First-principles data

PET-OMat-S (machine-learned potential) predicts that Cl$_{5}$Cs$_{2}$IPbSn (Pmmm) (remark: doubtful: the cell and its end members may not have kept one structure) has a mixing energy relative to Cs$_{2}$PbSnCl$_{6}$ and Cs$_{2}$PbSnI$_{6}$ in the P4/mmm structure of 26.73 meV per atom.